Within GGA-PBEsol, SrAlSi (P-6m2) is found to have a density of electronic states g(E) within roughly 0.2 eV on either side of the Fermi level of 0.413 states/eV per atom and a Fermi velocity averaged over the Fermi surface of 5.805 10⁵ m/s.
Within r²SCAN, CrNiTe2(11-20) surface (P-3m1) (4.0 Å film) (remark: doubtful) is found to have a density of electronic states g(E) within roughly 0.2 eV on either side of the Fermi level of 0.374 states/eV per atom, a spin polarisation near the Fermi level of 86.65 % and a largest on-site spin moment of 3.360 μ_B.
Within GGA-PBEsol, PtPdNi2(110) surface (Pmmm) (8.7 Å film) is found to have a density of electronic states g(E) within roughly 0.2 eV on either side of the Fermi level of 1.693 states/eV per atom, a spin polarisation near the Fermi level of -66.77 % and a largest on-site spin moment of 0.838 μ_B.
Within r²SCAN, ZrTiW2N2(010) surface (Amm2) (7.0 Å film) (remark: doubtful: the cell's symmetry or starting geometry may have kept it from a lower structure) is found to have a density of electronic states g(E) within roughly 0.2 eV on either side of the Fermi level of 0.928 states/eV per atom.
TiAl(110) surface (Pmmm) (7.1 Å film) was studied in GGA-PBEsol, where its density of electronic states g(E) within roughly 0.2 eV on either side of the Fermi level equals 1.110 states/eV per atom.
Within GGA-PBE, NiZnSn8(100) surface (C222) (12.9 Å film) is found to have a density of electronic states g(E) within roughly 0.2 eV on either side of the Fermi level of 0.508 states/eV per atom.
Within PBE+rVV10L, body-centered cubic Au(110) surface (11.5 Å film) is found to have a density of electronic states g(E) within roughly 0.2 eV on either side of the Fermi level of 0.305 states/eV per atom.
Within r²SCAN, ordered TaAs0.5P0.5(100) surface (Imm2) (5.0 Å film) is found to have a density of electronic states g(E) within roughly 0.2 eV on either side of the Fermi level of 0.590 states/eV per atom.
Ni2InSb(100) surface (Pmn21) (5.7 Å film) was studied in GGA-PBE, where its density of electronic states g(E) within roughly 0.2 eV on either side of the Fermi level equals 0.675 states/eV per atom.
The (0001) surface of C40 TaSi2 (P6222) (8.7 Å film) was studied in vdW-DF-cx, where its density of electronic states g(E) within roughly 0.2 eV on either side of the Fermi level equals 0.766 states/eV per atom.
WSiC2(11-20) surface (R3m) (9.3 Å film) was studied in GGA-PBE, where its density of electronic states g(E) within roughly 0.2 eV on either side of the Fermi level equals 0.405 states/eV per atom.
ordered PtGe0.5Si0.5(010) surface (Pmc21) (6.0 Å film) was studied in WC, where its density of electronic states g(E) within roughly 0.2 eV on either side of the Fermi level equals 0.570 states/eV per atom.
C14 ScOs2(10-10) surface (13.4 Å film) was studied in GGA-PBEsol, where its density of electronic states g(E) within roughly 0.2 eV on either side of the Fermi level equals 1.112 states/eV per atom.
Within GGA-PBE, Ta2VC3 (I4/mmm) is found to have a density of electronic states g(E) within roughly 0.2 eV on either side of the Fermi level of 0.395 states/eV per atom.
CsCl-type LiAg(110) surface (Pm-3m) (8.9 Å film) was studied in r2SCAN+D3(BJ), where its density of electronic states g(E) within roughly 0.2 eV on either side of the Fermi level equals 0.294 states/eV per atom.
TiCrC2 (R-3m) was studied in LDA, where its density of electronic states g(E) within roughly 0.2 eV on either side of the Fermi level equals 0.509 states/eV per atom and its Fermi velocity averaged over the Fermi surface equals 2.745 10⁵ m/s.
Within LDA, the (001) surface of rock-salt TaC (Fm-3m) (4.4 Å film) is found to have a density of electronic states g(E) within roughly 0.2 eV on either side of the Fermi level of 0.361 states/eV per atom.
Nb2MoN3(100) surface (Cmcm) (13.1 Å film) was studied in LDA, where its density of electronic states g(E) within roughly 0.2 eV on either side of the Fermi level equals 0.445 states/eV per atom.
Within MS2, a (001)-cut slab of Mo (about 8 Å thick, with Nb for the outermost Mo) is found to have a density of electronic states g(E) within roughly 0.2 eV on either side of the Fermi level of 1.073 states/eV per atom.
The (010) surface of HfPtSi2 (Pmc21) (6.8 Å film) was studied in LDA, where its density of electronic states g(E) within roughly 0.2 eV on either side of the Fermi level equals 0.651 states/eV per atom.
Within LDA (VWN), a freestanding sheet of NbSe2 (P63/mmc) (4 layers) is found to have a density of electronic states g(E) within roughly 0.2 eV on either side of the Fermi level of 0.873 states/eV per atom.
Within GGA-PBEsol, Y2BiO2(101) surface (I4/mmm) (7.4 Å film) is found to have a density of electronic states g(E) within roughly 0.2 eV on either side of the Fermi level of 0.229 states/eV per atom.
Within LDA, Ru2Al3(001) surface (I4/mmm) (14.2 Å film) (remark: doubtful) is found to have a density of electronic states g(E) within roughly 0.2 eV on either side of the Fermi level of 0.205 states/eV per atom.
Within GGA-PBEsol, the (10-10) surface of LaPd2In (P63/mmc) (4.0 Å film) is found to have a density of electronic states g(E) within roughly 0.2 eV on either side of the Fermi level of 0.732 states/eV per atom.